First-principles data

crystal  space group  case  theory  remark  result
V2IrRh5  #38  -  HSE12s  -  calculated band gap 0.00 eV
LaNi9In2  #127  (100) facet, 4.1 Å thick film  r2SCAN+rVV10  -  work function 4.68 eV
Cs2VF4  #139  -  DFT-PBEsol  not the ground state  net moment 0.43 μB/atom
ZrAg3S4  #215  neutral silver monovacancy, 32 atoms/cell  DFT-r2SCAN  -  density of states within about 0.4 eV of the Fermi level 0.684 states/eV per atom
Ag2In4AsPTe4  #21  -  PET-OMAD-S (machine-learned potential)  -  bulk modulus 47 GPa
Mg2Sc2RhAg3  #139  -  r2SCAN+rVV10  -  density of states within about 0.4 eV of the Fermi level 0.553 states/eV per atom; energy of mixing from Sc4RhAg3 and Mg4RhAg3 in the P4/mmm structure -15.00 meV/atom
KCaAs  #129  (100) facet, 12.7 Å thick film  DFT-HSE06  -  surface energy 0.50 J/m2
Ti2MnPd9  #123  -  r2SCAN+rVV10  -  density of states within about 0.4 eV of the Fermi level 0.521 states/eV per atom; spin polarisation near the Fermi level 4.66 %; largest spin moment on one atom 4.285 μB
VSn2Se6  #148  -  r2SCAN+D3(BJ)  -  lattice constant a 6.554 Å; lattice constant c 17.55 Å; density 5.816 g/cm³; mean distance to the nearest neighbour 2.551 Å; mean spacing of the layers 5.851 Å
Al4Zr2C5  #166  boron on the carbon site (next to 5 Al), 1 of 15 replaced  DFT-r2SCAN  -  substitution energy 2.49 eV
In6GaAs7  #1  tellurium on the arsenic site (site 3 of 4), 1 of 14 replaced  MACE-MPA-0 (machine-learned potential)  -  substitution energy 0.16 eV
Rb4Cd4O2Se3S  #1  -  MACE-MPA-0 (machine-learned potential)  -  energy of formation -1.05 eV/atom
Ta5Fe  #123  -  DFT-PBEsol  -  lattice constant a 3.175 Å; lattice constant c 9.759 Å; density 16.21 g/cm³; mean distance to the nearest neighbour 2.747 Å; shortest distance between two atoms 2.685 Å
Au2Cu  Pnma  (010) surface, 8.0 Å film  EAM (force field)  -  surface energy 1.40 J/m2
V3Mo5N8  #164  oxygen on the nitrogen site (next to 3 Mo and 3 V), 1 of 16 replaced  DFT-r2SCAN  -  lattice constant a 5.650 Å; lattice constant c 5.513 Å; mean distance from the doped site to its 6 nearest neighbours 2.249 Å; change in volume per atom 0.701 %
NaMg2AlS4  I-42m  -  DFT-PBEsol  doubtful  hole mass (harmonic mean over directions) 1.745 m_e
LaAuO  #166  -  DFT-PBEsol  -  hole mass (harmonic mean over directions) 0.986 m_e; shear modulus (Hill average) 31.24 GPa; Young's modulus (Hill average) 84.19 GPa; elastic constant C11 134.1 GPa; elastic constant C12 77.30 GPa
Ru2AlP  #63  (100) facet, 4.6 Å thick film  DFT-PBEsol  -  surface energy 2.45 J/m2
Ba2MnWO6  #139  molybdenum on the tungsten site, 1 of 4 replaced  mBEEF  not the ground state  net spin moment of the cell 20 μB; largest spin moment on one atom 4.478 μB
H3CdSI3  #1  -  HSE06+D3  -  volume 30.4 Å³/atom
In2GaAl3N6  Pm  -  PBEsol+D3  -  calculated widest gap near the Fermi level 1.494 eV; calculated gap between filled and empty levels 1.494 eV
WMo3S7Te  Pm  -  HSE06+D3(BJ)  -  calculated widest gap near the Fermi level 1.008 eV; calculated gap between filled and empty levels 1.008 eV
CsLi2H3O3  P21/m  P substituting for O (site 2 of 3), 8.33% P  DD-RSH-CAM  -  calculated gap between filled and empty levels 3.864 eV; net spin moment of the cell 1 μB; largest spin moment on one atom 0.113 μB
ScZnGaAl  #47  neutral aluminum on the gallium site, supercell size: 32 atoms, reference: pure elements  DFT-r2SCAN  -  defect formation energy 0.13 eV